Calculated properties

compound & symmetry & system & method & result \\
\hline
calcium silver fluoride (CaAgF₃) & Pnma & (010) slab, terminated by F over Ca and, on the other side, terminated by AgF over F & r2SCAN meta-GGA & mean specific surface energy 0.51 J m-2; occupied surface-state level above the bulk VBM 0.30 eV; mean direction-averaged surface stress (tensile positive) 0.1 N/m \\
lutetium titanium oxide (Lu₂TiO₅) & Pnma & (001) slab, terminated by LuO over O & r2SCAN meta-GGA & occupied surface-state level above the bulk VBM 0.18 eV; offset of the empty surface band minimum below the bulk CBM 0.47 eV; directionally averaged tensile surface stress 2.9 N/m \\
AuAsO₄ & C2/c & N at the O position (N_{O}), 8f (0.02, 0.23, 0.07) & r2SCAN with HSE06 band edges & photoluminescence linewidth at 300 K for recombination of a valence-band hole with the defect in charge state -1 0.62 eV \\
TlSrSeBr & R3m & - & r2SCAN+rVV10 & vacuum level shift ΔE_vac across the layer 1.78 eV; single-layer thickness (outermost atoms, center to center) 5.16 Å; monolayer strain on release from the crystal -0.4 %; d_interlayer (bulk) 8.02 Å; closest atomic contact between neighboring layers 3.75 Å \\